Simulation summary

r²SCAN run on GaIn4As5 (space group Cm) finished: mean In-site bond distance (CN = 4) = 2.638 Å
HSE06+D3 run on In2TeS4 (space group C2/m) finished: mean In-site bond distance (CN = 4) = 2.489 Å
r²SCAN run on CsInSe2 (space group C2/c) finished: mean In-site bond distance (CN = 4) = 2.608 Å
r²SCAN run on Ba3In2As4 (space group C2/m) finished: mean In-site bond distance (CN = 4) = 2.740 Å
HSE run on InAl2As2Sb (space group Pm) finished: mean In-site bond distance (CN = 4) = 2.698 Å
HSE run on CuCdInS3 (space group Cm) finished: mean In-site bond distance (CN = 4) = 2.483 Å
r²SCAN run on GaIn3As3Sb (space group Cm) finished: mean In-site bond distance (CN = 4) = 2.679 Å
r²SCAN run on In8P3As4Sb (space group Pm) finished: mean In-site bond distance (CN = 4) = 2.638 Å